Relaxed structures from a DFT study of Sn on Zn's site at the threading edge (a-type) dislocation in ZnO (P63mc)

They can include metastable forms and reference structures, such as a clean host or a free molecule. Learned potentials proposed many of the starting structures, and made any amorphous part.

The defect in the dipole's cell (O340SnZn339, charge +2), relaxed in r2SCAN:
680
Lattice="27.3351 0 0 1.646 28.0585 -0.0001 0 0 10.4225" pbc="T T T"
Zn 19.591 0.221 0.008
Zn 22.975 0.217 0.005
Zn 16.191 0.332 -0.001
Zn 21.351 14.105 0.007
Zn 22.89 16.886 0.012
Zn 19.913 17.12 0.036
Zn 25.856 17.203 0
Zn 16.923 17.402 0.009
Zn 24.228 19.993 0.004
Zn 27.153 20.294 0.013
Zn 15.584 20.392 0.014
Zn 2.9 20.455 0.001
Zn 21.124 22.797 0.002
Zn 17.659 23.025 0.029
Zn 28.204 23.067 0.005
Zn 14.286 23.191 0.006
Zn 22.927 25.535 0.035
Zn 19.511 25.607 0.029
Zn 26.351 25.623 0.011
Zn 2.476 25.814 -0.001
Zn 16.075 25.805 0.01
Zn 21.551 19.94 0.063
Zn 18.629 20.235 0.052
O 27.668 8.585 1.945
O 15.036 8.696 1.944
O 3.392 8.813 1.935
O 12.011 8.911 1.927
O 6.245 9.204 1.92
O 9.18 9.282 1.905
O 25.982 11.379 1.947
O 16.751 11.529 1.95
O 1.665 11.627 1.94
O 13.743 11.746 1.937
O 4.614 11.942 1.926
O 10.793 12.023 1.92
O 7.686 12.12 1.925
O 27.405 14.439 1.95
O 3.054 14.722 1.941
O 12.35 14.809 1.938
O 6.12 14.906 1.937
O 9.258 14.932 1.936
O 10.83 17.735 1.95
O 7.683 17.764 1.948
O 19.592 0.179 1.999
O 22.974 0.173 1.995
O 16.201 0.293 1.991
O 26.385 0.275 1.984
O 2.508 0.466 1.976
O 12.77 0.496 1.983
O 5.951 0.643 1.978
O 9.35 0.655 1.98
O 17.92 2.942 1.976
O 21.289 2.883 1.977
O 24.665 2.913 1.973
O 0.743 3.029 1.969
O 14.526 3.08 1.972
O 4.199 3.234 1.97
O 11.091 3.298 1.973
O 7.654 3.455 1.984
O 19.637 5.648 1.963
O 22.965 5.625 1.962
O 16.302 5.747 1.959
O 26.311 5.683 1.959
O 2.364 5.83 1.956
O 12.927 5.918 1.955
O 5.817 6.121 1.966
O 9.468 6.222 1.969
O 21.326 8.44 1.954
O 18.154 8.527 1.952
O 24.513 8.457 1.951
O 19.799 11.334 1.955
O 22.896 11.276 1.954
O 21.358 14.132 1.962
O 24.414 14.16 1.953
O 18.353 14.36 1.962
O 15.35 14.588 1.952
O 22.884 16.915 1.959
O 19.951 17.18 1.995
O 25.817 17.24 1.964
O 16.958 17.428 1.976
O 1.473 17.519 1.96
O 13.928 17.614 1.959
O 4.544 17.696 1.951
O 21.605 20.091 2.039
O 24.19 20.067 1.99
O 18.693 20.246 2.013
O 27.102 20.301 1.976
O 15.617 20.399 1.98
O 2.874 20.459 1.966
O 6.057 20.54 1.958
O 12.467 20.506 1.965
O 9.269 20.557 1.958
O 24.609 22.802 2.012
O 17.693 23.006 2.016
O 28.178 23.047 1.99
O 4.253 23.206 1.976
O 14.3 23.177 1.987
O 7.613 23.279 1.969
O 10.954 23.269 1.973
O 22.925 25.499 2.031
O 19.535 25.556 2.025
O 26.329 25.568 2.006
O 2.463 25.779 1.987
O 16.092 25.773 2
O 5.899 25.942 1.977
O 12.679 25.94 1.983
O 9.293 25.996 1.976
O 21.272 22.783 2.063
Sn 22.953 21.653 2.512
Zn 19.589 2.081 2.601
Zn 22.986 2.074 2.599
Zn 16.187 2.194 2.595
Zn 26.401 2.171 2.592
Zn 2.519 2.357 2.587
Zn 12.757 2.392 2.59
Zn 5.973 2.541 2.587
Zn 9.338 2.554 2.588
Zn 17.945 4.825 2.588
Zn 21.295 4.767 2.59
Zn 24.652 4.795 2.588
Zn 0.702 4.908 2.583
Zn 14.574 4.963 2.582
Zn 4.144 5.111 2.582
Zn 11.142 5.179 2.583
Zn 7.654 5.363 2.586
Zn 19.713 7.515 2.591
Zn 22.925 7.492 2.59
Zn 26.131 7.543 2.587
Zn 16.538 7.604 2.586
Zn 1.944 7.661 2.581
Zn 13.438 7.737 2.577
Zn 4.978 7.851 2.577
Zn 10.443 7.924 2.571
Zn 21.329 10.29 2.596
Zn 24.475 10.306 2.593
Zn 18.207 10.378 2.592
Zn 27.581 10.433 2.585
Zn 15.161 10.55 2.581
Zn 3.264 10.662 2.571
Zn 12.157 10.758 2.565
Zn 6.205 11.037 2.582
Zn 9.216 11.105 2.575
Zn 22.898 13.107 2.604
Zn 19.775 13.167 2.604
Zn 26.011 13.213 2.593
Zn 16.757 13.376 2.59
Zn 1.677 13.474 2.579
Zn 13.758 13.596 2.576
Zn 4.655 13.781 2.58
Zn 10.762 13.858 2.577
Zn 7.699 13.952 2.583
Zn 21.326 15.933 2.631
Zn 24.475 15.965 2.612
Zn 18.337 16.194 2.609
Zn 27.439 16.275 2.594
Zn 15.355 16.436 2.596
Zn 3.085 16.565 2.59
Zn 6.141 16.75 2.587
Zn 12.331 16.653 2.587
Zn 9.247 16.776 2.586
Zn 22.895 18.662 2.625
Zn 25.799 19.044 2.645
Zn 17.062 19.27 2.625
Zn 1.404 19.364 2.605
Zn 4.501 19.548 2.593
Zn 13.993 19.465 2.599
Zn 7.67 19.619 2.589
Zn 10.849 19.588 2.591
Zn 19.279 22.014 2.648
Zn 26.583 22.08 2.63
Zn 15.926 22.242 2.606
Zn 2.608 22.306 2.595
Zn 5.957 22.402 2.589
Zn 9.279 22.42 2.589
Zn 12.595 22.365 2.595
Zn 24.655 24.752 2.641
Zn 17.742 24.893 2.628
Zn 28.131 24.927 2.613
Zn 4.229 25.083 2.597
Zn 10.968 25.143 2.596
Zn 14.333 25.055 2.606
Zn 7.611 25.153 2.593
Zn 22.929 27.421 2.621
Zn 19.51 27.483 2.612
Zn 26.356 27.486 2.607
Zn 2.477 27.672 2.597
Zn 16.076 27.671 2.604
Zn 5.919 27.831 2.591
Zn 12.665 27.83 2.595
Zn 9.298 27.881 2.593
Zn 20.014 18.99 2.652
Zn 21.211 24.737 2.652
Zn 7.739 8.371 2.751
O 1.94 7.667 4.543
O 13.452 7.731 4.539
O 4.976 7.851 4.534
O 10.47 7.916 4.524
O 27.583 10.436 4.548
O 15.158 10.54 4.547
O 3.272 10.661 4.537
O 12.155 10.758 4.532
O 6.231 10.98 4.531
O 9.2 11.057 4.522
O 1.686 13.472 4.547
O 13.747 13.589 4.546
O 4.672 13.759 4.54
O 10.747 13.839 4.536
O 7.701 13.928 4.536
O 9.242 16.765 4.549
O 23.146 21.71 4.532
O 19.593 2.082 4.588
O 22.98 2.077 4.586
O 16.194 2.203 4.584
O 26.395 2.188 4.58
O 2.513 2.374 4.577
O 12.761 2.401 4.581
O 5.966 2.54 4.581
O 9.342 2.55 4.582
O 17.952 4.834 4.569
O 21.296 4.778 4.57
O 24.647 4.809 4.568
O 0.695 4.927 4.565
O 14.582 4.973 4.566
O 4.141 5.126 4.569
O 11.139 5.191 4.571
O 7.643 5.321 4.586
O 19.718 7.523 4.558
O 22.924 7.503 4.558
O 16.548 7.605 4.551
O 26.126 7.553 4.552
O 7.763 8.051 4.587
O 21.33 10.3 4.559
O 24.476 10.317 4.556
O 18.208 10.379 4.556
O 22.899 13.124 4.564
O 19.776 13.177 4.565
O 26.013 13.225 4.555
O 16.744 13.365 4.557
O 21.332 15.964 4.583
O 24.461 15.999 4.565
O 18.314 16.176 4.572
O 27.433 16.283 4.56
O 15.347 16.43 4.566
O 3.087 16.557 4.556
O 12.321 16.642 4.554
O 6.142 16.738 4.55
O 22.866 18.749 4.559
O 19.971 18.954 4.595
O 25.726 19.078 4.589
O 17.069 19.269 4.596
O 1.372 19.362 4.574
O 4.488 19.54 4.565
O 13.994 19.456 4.574
O 7.664 19.614 4.561
O 10.847 19.583 4.564
O 19.33 22.013 4.641
O 26.525 22.098 4.613
O 15.938 22.236 4.604
O 2.591 22.304 4.589
O 5.949 22.405 4.576
O 9.278 22.423 4.574
O 12.6 22.366 4.583
O 24.654 24.694 4.632
O 17.76 24.881 4.624
O 28.114 24.928 4.605
O 4.217 25.091 4.587
O 14.346 25.058 4.597
O 7.607 25.162 4.58
O 10.972 25.15 4.583
O 22.924 27.387 4.615
O 19.519 27.481 4.606
O 26.345 27.492 4.599
O 2.466 27.687 4.587
O 16.087 27.676 4.596
O 5.911 27.841 4.582
O 12.672 27.835 4.586
O 9.299 27.889 4.582
O 21.201 24.65 4.65
Zn 5.853 6.145 5.139
Zn 9.405 6.281 5.125
Zn 19.594 0.22 5.223
Zn 22.974 0.212 5.217
Zn 16.189 0.337 5.213
Zn 26.395 0.319 5.206
Zn 2.515 0.499 5.197
Zn 12.76 0.527 5.202
Zn 5.952 0.659 5.194
Zn 9.348 0.67 5.196
Zn 21.289 2.917 5.202
Zn 24.667 2.944 5.196
Zn 17.917 2.972 5.198
Zn 0.749 3.061 5.188
Zn 14.518 3.11 5.19
Zn 4.205 3.261 5.183
Zn 11.081 3.327 5.182
Zn 7.655 3.442 5.184
Zn 22.966 5.641 5.187
Zn 19.634 5.663 5.187
Zn 26.317 5.697 5.178
Zn 2.38 5.842 5.161
Zn 16.292 5.756 5.175
Zn 12.901 5.927 5.153
Zn 21.326 8.438 5.193
Zn 18.153 8.519 5.189
Zn 24.515 8.455 5.19
Zn 27.671 8.576 5.183
Zn 15.038 8.68 5.18
Zn 3.392 8.804 5.176
Zn 12.028 8.904 5.17
Zn 6.278 9.153 5.189
Zn 9.185 9.243 5.176
Zn 19.791 11.318 5.202
Zn 22.899 11.265 5.204
Zn 25.994 11.367 5.196
Zn 16.736 11.504 5.192
Zn 1.68 11.61 5.183
Zn 13.736 11.729 5.179
Zn 4.638 11.913 5.177
Zn 10.781 11.999 5.173
Zn 7.691 12.097 5.182
Zn 21.352 14.106 5.222
Zn 24.428 14.142 5.213
Zn 18.319 14.315 5.211
Zn 27.433 14.418 5.195
Zn 15.323 14.563 5.193
Zn 3.082 14.698 5.188
Zn 12.328 14.788 5.186
Zn 6.133 14.889 5.187
Zn 9.252 14.917 5.186
Zn 22.894 16.901 5.236
Zn 19.88 17.086 5.247
Zn 25.853 17.211 5.224
Zn 16.914 17.4 5.22
Zn 1.504 17.498 5.207
Zn 13.898 17.595 5.206
Zn 4.562 17.682 5.2
Zn 10.817 17.724 5.197
Zn 7.685 17.756 5.195
Zn 27.134 20.292 5.242
Zn 15.575 20.391 5.228
Zn 2.889 20.452 5.213
Zn 6.061 20.541 5.203
Zn 12.449 20.504 5.209
Zn 9.263 20.558 5.201
Zn 28.218 23.071 5.24
Zn 4.264 23.223 5.21
Zn 14.278 23.192 5.221
Zn 7.614 23.293 5.202
Zn 10.946 23.282 5.205
Zn 19.497 25.628 5.249
Zn 26.359 25.628 5.235
Zn 2.479 25.816 5.213
Zn 16.07 25.808 5.224
Zn 5.904 25.965 5.202
Zn 9.292 26.015 5.2
Zn 12.669 25.961 5.207
Zn 24.185 20.014 5.281
Zn 18.622 20.223 5.271
Zn 24.787 22.852 5.291
Zn 17.624 23.03 5.263
Zn 22.929 25.52 5.254
Zn 20.939 22.874 5.382
Zn 21.472 19.689 5.473
O 3.392 8.813 7.146
O 12.011 8.91 7.139
O 6.245 9.204 7.131
O 9.18 9.281 7.117
O 13.743 11.744 7.148
O 4.614 11.942 7.137
O 10.793 12.022 7.131
O 7.686 12.119 7.136
O 12.348 14.808 7.15
O 6.121 14.906 7.148
O 9.257 14.932 7.147
O 19.593 0.182 7.211
O 22.971 0.177 7.206
O 16.203 0.293 7.204
O 26.384 0.278 7.196
O 2.507 0.465 7.188
O 12.772 0.494 7.194
O 5.95 0.642 7.189
O 9.35 0.654 7.191
O 17.92 2.943 7.187
O 21.288 2.886 7.188
O 24.664 2.915 7.184
O 0.743 3.03 7.18
O 14.527 3.08 7.183
O 4.199 3.234 7.182
O 11.091 3.297 7.184
O 7.654 3.455 7.196
O 22.965 5.627 7.173
O 16.302 5.747 7.171
O 19.637 5.65 7.174
O 26.311 5.684 7.17
O 2.363 5.831 7.167
O 12.927 5.917 7.167
O 5.817 6.121 7.178
O 9.468 6.222 7.18
O 21.326 8.443 7.166
O 18.154 8.528 7.163
O 24.513 8.46 7.163
O 27.667 8.587 7.156
O 15.035 8.695 7.156
O 19.8 11.338 7.166
O 22.896 11.282 7.165
O 25.981 11.385 7.159
O 16.75 11.527 7.162
O 1.665 11.627 7.151
O 21.359 14.144 7.175
O 24.41 14.174 7.166
O 18.347 14.356 7.176
O 27.407 14.44 7.161
O 15.347 14.585 7.163
O 3.055 14.721 7.152
O 22.878 16.962 7.178
O 19.926 17.173 7.202
O 25.826 17.238 7.181
O 16.948 17.422 7.187
O 1.478 17.519 7.171
O 13.923 17.613 7.17
O 4.546 17.694 7.163
O 10.828 17.735 7.161
O 7.683 17.764 7.159
O 24.177 20.084 7.213
O 18.666 20.241 7.225
O 27.112 20.308 7.195
O 15.604 20.399 7.192
O 2.875 20.455 7.176
O 6.057 20.54 7.169
O 12.462 20.506 7.176
O 9.267 20.557 7.169
O 17.7 22.993 7.241
O 28.169 23.039 7.219
O 4.248 23.203 7.19
O 14.303 23.175 7.202
O 7.611 23.279 7.181
O 10.954 23.269 7.185
O 22.919 25.497 7.241
O 19.536 25.563 7.236
O 26.329 25.58 7.223
O 2.46 25.778 7.199
O 16.095 25.77 7.212
O 5.897 25.941 7.189
O 12.68 25.939 7.195
O 9.293 25.996 7.188
O 21.535 20.046 7.308
O 21.181 22.766 7.306
O 24.667 22.798 7.268
Zn 19.589 2.081 7.812
Zn 22.984 2.075 7.809
Zn 16.188 2.194 7.807
Zn 26.401 2.173 7.804
Zn 2.519 2.357 7.799
Zn 12.757 2.391 7.801
Zn 5.973 2.541 7.798
Zn 9.338 2.554 7.799
Zn 17.945 4.826 7.799
Zn 21.295 4.769 7.802
Zn 24.652 4.796 7.799
Zn 0.702 4.909 7.794
Zn 14.575 4.963 7.793
Zn 4.144 5.11 7.793
Zn 11.142 5.178 7.795
Zn 7.654 5.362 7.797
Zn 19.714 7.517 7.802
Zn 22.925 7.494 7.801
Zn 26.131 7.545 7.798
Zn 16.538 7.604 7.797
Zn 1.943 7.662 7.792
Zn 13.438 7.736 7.788
Zn 4.977 7.85 7.788
Zn 10.443 7.923 7.783
Zn 21.33 10.293 7.807
Zn 24.474 10.31 7.804
Zn 18.209 10.379 7.804
Zn 27.579 10.436 7.795
Zn 15.16 10.548 7.793
Zn 3.264 10.662 7.782
Zn 12.156 10.757 7.776
Zn 6.205 11.037 7.793
Zn 9.216 11.104 7.787
Zn 22.897 13.114 7.815
Zn 19.779 13.173 7.815
Zn 26.006 13.222 7.802
Zn 16.753 13.373 7.803
Zn 1.677 13.474 7.79
Zn 13.755 13.594 7.787
Zn 4.656 13.78 7.791
Zn 10.76 13.857 7.789
Zn 7.699 13.951 7.794
Zn 21.33 15.956 7.832
Zn 24.459 15.988 7.819
Zn 18.326 16.188 7.83
Zn 27.44 16.278 7.809
Zn 15.347 16.432 7.807
Zn 3.086 16.565 7.801
Zn 6.142 16.749 7.799
Zn 12.327 16.651 7.799
Zn 9.246 16.776 7.798
Zn 25.756 19.07 7.816
Zn 17.049 19.267 7.834
Zn 1.396 19.365 7.817
Zn 4.499 19.547 7.803
Zn 13.985 19.463 7.812
Zn 7.668 19.619 7.8
Zn 10.845 19.588 7.802
Zn 22.93 21.664 7.769
Zn 26.502 22.089 7.807
Zn 15.935 22.238 7.822
Zn 2.596 22.301 7.805
Zn 5.954 22.402 7.8
Zn 9.279 22.421 7.801
Zn 12.596 22.365 7.806
Zn 24.647 24.704 7.83
Zn 17.75 24.883 7.837
Zn 28.123 24.923 7.821
Zn 4.226 25.081 7.807
Zn 10.968 25.143 7.808
Zn 14.336 25.054 7.817
Zn 7.61 25.153 7.804
Zn 22.928 27.411 7.828
Zn 19.513 27.479 7.829
Zn 26.351 27.487 7.82
Zn 2.474 27.671 7.808
Zn 16.079 27.668 7.816
Zn 5.917 27.83 7.802
Zn 12.666 27.829 7.807
Zn 9.298 27.881 7.805
Zn 22.907 18.736 7.868
Zn 19.981 18.977 7.906
Zn 19.341 22 7.855
Zn 21.215 24.693 7.859
Zn 7.739 8.37 7.962
O 4.977 7.85 9.745
O 10.47 7.916 9.736
O 3.274 10.66 9.749
O 12.156 10.758 9.743
O 6.232 10.979 9.743
O 9.201 11.058 9.733
O 10.749 13.84 9.747
O 7.702 13.928 9.748
O 19.592 2.084 9.8
O 22.981 2.081 9.798
O 16.194 2.2 9.796
O 26.395 2.188 9.791
O 2.513 2.374 9.788
O 12.761 2.401 9.792
O 5.966 2.54 9.792
O 9.343 2.55 9.793
O 17.951 4.834 9.781
O 21.295 4.779 9.782
O 24.647 4.81 9.779
O 0.696 4.926 9.776
O 14.582 4.972 9.777
O 4.141 5.126 9.78
O 11.139 5.191 9.783
O 7.643 5.321 9.797
O 19.717 7.523 9.769
O 22.924 7.503 9.769
O 16.548 7.605 9.762
O 26.126 7.553 9.763
O 1.941 7.666 9.754
O 13.452 7.732 9.751
O 7.764 8.051 9.799
O 21.329 10.299 9.77
O 24.476 10.315 9.767
O 18.207 10.379 9.767
O 27.585 10.434 9.759
O 15.16 10.542 9.759
O 22.898 13.121 9.775
O 19.774 13.175 9.776
O 26.016 13.22 9.765
O 16.75 13.371 9.77
O 1.689 13.469 9.758
O 13.749 13.59 9.758
O 4.674 13.758 9.751
O 21.328 15.957 9.785
O 24.466 15.988 9.774
O 18.339 16.196 9.795
O 27.441 16.277 9.775
O 15.356 16.431 9.778
O 3.092 16.555 9.767
O 12.326 16.643 9.766
O 6.146 16.737 9.762
O 9.245 16.765 9.761
O 22.893 18.727 9.811
O 25.762 19.068 9.786
O 17.082 19.271 9.809
O 1.389 19.359 9.79
O 4.495 19.54 9.776
O 14 19.457 9.787
O 7.668 19.614 9.772
O 10.851 19.583 9.776
O 26.495 22.086 9.835
O 15.952 22.237 9.821
O 2.586 22.303 9.802
O 5.949 22.405 9.788
O 9.28 22.424 9.786
O 12.605 22.366 9.795
O 24.641 24.691 9.846
O 17.764 24.883 9.833
O 28.109 24.927 9.816
O 4.215 25.092 9.798
O 14.348 25.058 9.808
O 7.607 25.163 9.791
O 10.973 25.15 9.795
O 22.926 27.397 9.826
O 19.52 27.473 9.824
O 26.344 27.491 9.814
O 2.466 27.685 9.799
O 16.087 27.675 9.807
O 5.911 27.841 9.793
O 12.673 27.835 9.797
O 9.299 27.888 9.793
O 20.02 18.996 9.858
O 19.369 22.014 9.878
O 21.214 24.656 9.87
O 22.927 21.667 10.004
Zn 9.405 6.281 10.337
Zn 26.394 0.318 10.415
Zn 2.515 0.498 10.408
Zn 12.761 0.526 10.412
Zn 5.952 0.658 10.405
Zn 9.348 0.67 10.407
Zn 21.288 2.917 10.412
Zn 24.668 2.946 10.407
Zn 17.916 2.972 10.409
Zn 0.749 3.06 10.399
Zn 14.518 3.109 10.4
Zn 4.205 3.26 10.394
Zn 11.081 3.327 10.393
Zn 7.655 3.442 10.395
Zn 22.966 5.641 10.398
Zn 19.633 5.663 10.398
Zn 26.318 5.697 10.39
Zn 2.381 5.841 10.372
Zn 16.292 5.757 10.387
Zn 12.901 5.927 10.364
Zn 5.853 6.145 10.35
Zn 21.325 8.438 10.404
Zn 18.152 8.52 10.4
Zn 24.515 8.453 10.401
Zn 27.671 8.575 10.394
Zn 15.038 8.682 10.391
Zn 3.392 8.803 10.387
Zn 12.028 8.905 10.382
Zn 6.278 9.153 10.4
Zn 9.185 9.243 10.387
Zn 19.791 11.318 10.413
Zn 22.899 11.262 10.414
Zn 25.995 11.364 10.406
Zn 16.739 11.508 10.403
Zn 1.681 11.608 10.394
Zn 13.736 11.729 10.391
Zn 4.639 11.912 10.388
Zn 10.782 12 10.385
Zn 7.692 12.097 10.394
Zn 24.43 14.136 10.421
Zn 18.326 14.328 10.419
Zn 27.434 14.412 10.405
Zn 15.325 14.564 10.406
Zn 3.084 14.697 10.398
Zn 12.33 14.788 10.398
Zn 6.135 14.889 10.399
Zn 9.253 14.917 10.397
Zn 1.509 17.495 10.417
Zn 13.903 17.595 10.417
Zn 4.566 17.682 10.41
Zn 10.82 17.724 10.409
Zn 7.688 17.757 10.407
Zn 6.066 20.542 10.414
Zn 12.453 20.504 10.421
Zn 9.267 20.558 10.413
Zn 24.744 22.834 10.397
Zn 4.262 23.223 10.417
Zn 7.614 23.293 10.412
Zn 10.949 23.281 10.415
Zn 5.904 25.965 10.412
Zn 9.292 26.014 10.411
Zn 12.671 25.96 10.418
